Q: What does DD-RSH-CAM give for Cu_i in In3AlAs4 (P-43m) (ordered alloy)?
A: The d_min(Cu–As), q = +1 is 2.57 angstrom.

Task: estimate the DD-RSH-CAM result for a Cu dopant on a B site in zinc-blende boron monoarsenide.
Answer: d_min(Cu–As), q = -2 2.20 angstrom and off-center distance of the Cu dopant, charge state -2 0.01 angstrom

Q: What does DD-RSH-CAM give for Cu_Al in CuAu-I GaAlAs2 (ordered alloy)?
A: The d_min(Cu–As), q = 0 is 2.42 angstrom, the off-center distance of the Cu dopant, charge state 0 is 0.05 angstrom, the d_min(Cu–As), q = -1 is 2.42 angstrom, the off-center distance of the Cu dopant, charge state -1 is 0.01 angstrom, the d_min(Cu–As), q = -2 is 2.39 angstrom and the off-center distance of the Cu dopant, charge state -2 is 0.01 angstrom.

Task: estimate the DD-RSH-CAM result for Cu_i in ZB indium(III) arsenide.
Answer: d_min(Cu–As), q = +1 2.50 angstrom